open-framework Si (Si24) (Cmcm, no. 63) (-0.8% uniaxial strain along [001]) was studied in GLLB-SC, where its hole effective mass mh* harmonically averaged over directions equals 0.318 m0. When unstrained Si (diamond, Fd-3m) is measured, the hole mass is 0.5 m_e (298 K).
C7H8Se (P21, no. 4) (at 2 GPa) was studied in rVV10, where its calculated lowest direct band-gap energy E_dir equals 2.764 eV.
Within PET-MAD-S 1.6 (machine-learned potential), Pb4PdPtSr2 (Amm2, no. 38) is found to have an average volume per atom of 27 A^3/atom.
HgSe (Pnma, no. 62) was studied in r2SCAN+D3(BJ), where its hole effective mass mh* harmonically averaged over directions equals 0.634 m0. In the lab, HgSe (zinc blende, F-43m) shows a hole mass of 0.78 m_e (single value).
Within SevenNet-l3i5 (machine-learned potential), Ag4NiPtSe4 (Cm, no. 8) (remark: without LO-TO splitting) is found to have a highest-frequency Γ mode without LO–TO splitting of 250 cm⁻¹.
Au3HfNaTe4 (P-43m, no. 215) (+2.4% biaxial strain in the (001) plane) was studied in GGA-PBEsol, where its hole effective mass mh* harmonically averaged over directions equals 0.308 m0, its elastic strain energy equals 5.221 meV/atom and its average in-plane stress (tensile positive) equals 1.171 GPa.
WCrO6 (P4/nmm) (at 15 GPa) was studied in GGA-PBEsol (remark: doubtful: the cell isn't fully relaxed), where its calculated energy band gap equals 0.0 eV.
Within evGW0@PBEsol, Cd3Hg5O8 (P1, no. 1) (at 2 GPa) is found to have a calculated energy band gap of 1.4 eV.
Within PET-OMat-S (machine-learned potential), Nb3Ge2 (P4/mbm) is found to have a bulk elastic modulus of 174 GPa.
Within TM, Lu3O (P63/mcm, no. 193) (on the lattice of Sc3O) is found to have a DOS near EF (about ±0.2 eV) of 0.811 states/eV per atom.
Within r²SCAN, SeV (P63/mmc, no. 194) (+2.4% uniaxial strain along [1-100]) (remark: not the ground state) is found to have a ⟨ε⊥⟩ of -0.674 %.
Within rigid-ion Morse (force field), ZrGe2O6 (P-31m) is found to have an average volume per atom of 10 A^3/atom.